According to PBEsol on rescaled r²SCAN geometries, a free-standing 1.31 nm thick (110) film of Ru₂Al₃ in I4/mmm, no. 139 (conduction along [11̄0] at 300 K, 6 atomic planes thick) (remark: not checked against measurements) has a Sharvin conductance per unit width with EF shifted by -0.2 eV of 9.17 G₀/nm, a Sharvin conductance per unit width with EF shifted by -0.1 eV of 8.08 G₀/nm, a Sharvin conductance per unit width with EF shifted by +0.1 eV of 6.79 G₀/nm and a Sharvin conductance per unit width with EF shifted by +0.2 eV of 5.37 G₀/nm.
At the transition-state theory on RPBE//r²SCAN+rVV10 level, the etch step (*Ge)2GeCl2 + HF(g) → (*Ge)GeCl2F + *GeH (HF breaking the Ge-Ge back bond; once the site has reacted with 1 Cl2) on Ge(100)(2×1) with two Cl atoms per dimer (one on each Ge) (1.28 nm² supercell) (remark: r2SCAN+rVV10 missed its lab check on barriers; includes the strain of a crowded layer; this method's largest rise lies between other states) shows a log base 10 of the number of barrier crossings per second per open site from the gas at 25 °C and 1 Torr of -5.2, a log base 10 of the number of barrier crossings per second per open site from the gas at 250 °C and 1 Torr of -1.3 and a log base 10 of the number of barrier crossings per second per open site from the gas at 600 °C and 1 Torr of 1.0.
At the r2SCAN level, a Ga atom (bonded to 4 O; 3.98 Å from the defect) at an O vacancy (charge 0; the missing O was bonded to 2 In and 2 Ga; nearest metals Ga at 1.6 Å, In at 2.0 Å, In at 2.2 Å, Ga at 2.2 Å and Zn at 3.5 Å) in amorphous 2:3:1 indium-gallium-zinc oxide (remark: such values missed their lab check; a learned potential made the glass) shows a C_Q(⁷¹Ga) of 19.5 MHz and an EFG asymmetry parameter η of 0.52.
At the rev-vdW-DF2 level, adsorbed P on the stepped (211) face of Rh (1.4 P/nm², most stable site) shows a P vib. freq. (fixed host, min. of 3 modes) of 204 cm-1, a middle of the three vibrational frequencies of P (host atoms fixed) of 245 cm-1 and a largest of the three phosphorus vibration frequencies in the rigid-lattice approximation of 291 cm-1.
At the r²SCAN-D4/SMD//B3LYP-D4 with no outer waters level, the aqueous conversion of [La(C6H5O2)(H2O)8]²⁺ (tricapped trigonal prismatic, singlet, ligand bound by 1 phenolic O, protonated at phenolic O) to [La(C6H5O2)(H2O)6]²⁺ (dodecahedral, singlet, ligand bound by 1 phenolic O and 1 phenolic OH, protonated at coordinated phenolic O) (balanced by liquid water; ligand, in any protonation state: catecholate) (remark: not checked against measurements) shows a ΔG° at 25 °C of -15.4 kJ/mol.
According to RPBE, the Σ59 (553)[1-10] symmetric tilt grain boundary in rock-salt TiN (remark: not checked against measurements) has a work of separation, W_sep of 2.65 J m⁻².
According to PBEsol, polar orthorhombic (Pca21) ZrO₂ with Mg on 6.25% of the cation sites and Nb on 12.5% of the cation sites (cell and ions relaxed to zero stress, single Zr₂₆Nb₄Mg₂O₆₄ SQS cell) (remark: not checked against measurements) has an arithmetic mean of the Voigt and Reuss bulk moduli of 189 GPa and a modulus of rigidity (Hill average) of 96 GPa.
According to rev-vdW-DF2, an ordered monolayer of the phosphonic acid C6H7O3P (R-PO(OH)2 → RPO3H* + H*, R = phenyl, H* on a surface anion) on pristine RuO₂(110) (3.4 molecules/nm², 2 per cell) (remark: r2SCAN+rVV10's magnetism here may be an artefact; without spin, though the layer may be magnetic) has a mean number of adsorbate–substrate bonds of 1.5 per molecule and a mean bond length between adsorbate O and surface Ru of 2.06 angstrom.
At the PBE0-D3(BJ)/SMD//B3LYP-D4 with no outer waters level, the aqueous conversion of [Ir(C3H2O4)(H2O)4]⁺ (octahedral, singlet, ligand bound by 2 carboxyl O) to [Ir(C3H3O4)(OH)(H2O)4]⁺ (octahedral, singlet, ligand bound by 1 carboxyl O, protonated at carboxyl O) (balanced by liquid water; ligand, in any protonation state: malonate) (remark: not checked against measurements) shows a ΔG° at 25 °C of 28.0 kJ/mol.
At the PBEsol level, a substitutional hydrogen impurity at the nitrogen site in zinc-blende BN (charge q = 0, with off-site relaxation of H) (remark: from a small supercell, whose images affect the defect strongly; rough, as a distortion around the defect is nearly unstable) shows an on-site spring constant k_min of hydrogen in the most compliant direction of 3.8 eV/Å², an intermediate principal value of the onsite force-constant tensor Φii of the hydrogen atom of 3.8 eV/Å² and a maximum principal value of the onsite force-constant tensor Φii of the hydrogen atom of 33.4 eV/Å².
At the HSE06 level, a substitutional molybdenum impurity at the silicon site in 4H-SiC (4H polytype, charge 0, spin 1, on the quasi-cubic site of Si, about C3v symmetry, nucleus: C with 3 Si at 1.87 Å and 1 Mo at 2.07 Å, 2.07 Å from the atom with the most spin) shows a smallest-magnitude principal value of the ¹³C hyperfine tensor of -14.0 MHz, a middle principal component of the carbon-13 HFC tensor (ordered by magnitude) of -14.0 MHz, a principal ¹³C hyperfine coupling constant of largest magnitude of -14.9 MHz and a core-polarization contribution to the ¹³C isotropic hyperfine coupling constant of 0.82 MHz.
According to RPBE ΔSCF on r²SCAN+rVV10 geometries, a surface Pd atom (bonded to 9 Pd, and to W of the adsorbate; 0.1 Å below the adsorbate-free surface's top heavy atom) beside reacted W(CO)6 (split into C5O5W (on Pd) and CO (on Pd)) on clean Pd(111) surface (surface concentration Γ = 0.95 nm⁻²) (remark: its lab check passed, but had no case like this; other products may be lower) has a binding energy of the Pd 3d5/2 photoemission line (zero at the Fermi level, calibrated using one measured line) of 335.52 eV and a Pd 3d5/2 CLS relative to the substrate component of 0.43 eV.
At the LAK on r²SCAN geometries level, an O atom (bonded to 1 In and 3 Zn at 2.01 to 2.10 Å) in amorphous 5:1:3 indium-gallium-zinc oxide (quenched structure 6, no defects) (remark: such values missed their lab check; a learned potential made the glass) shows a ¹⁷O C_Q of 3.57 MHz.
According to ωB97X-D3(BJ), gaseous SeMe(NiPr2)⁻ (doublet, in loosely held pieces, anion of: (diisopropylamido)(methyl)selenium) has a Hirshfeld atomic charge of Se of -0.62 e and a Hirshfeld atomic spin population of selenium of 0.00.
At the HSE06 level, a Si atom (bonded to 3 O at 1.61 to 1.65 Å and 1 C at 1.82 Å; 1.3 Å from the defect's centre; 0.4 Å into the amorphous SiO2 from the interface) at a Si vacancy (charge -2; 0.7 Å into the 4H-SiC from the interface) in a stack of heterostructure of SiO₂ on 4H-SiC with (112̄0) substrate orientation (remark: one small model of the interface; atoms move off their sites; not converged with the cell's size) shows a q_Si (IAO, ground state) of 1.63 e.
According to DD-PBE0 on HSE06 geometries, a tellurium substitutional neighboring an aluminum substitutional in diamond cubic Si in Fd3̄m, no. 227 (charge 0, spin 1/2, about C3v symmetry, nucleus: Si with 4 Si at 2.36 Å, 4.26 Å from the atom with the most spin, mean of 3 alike) (remark: the cell is far too small for this state) has an integrated spin magnetization in the atom's Voronoi volume of 0.003 electrons.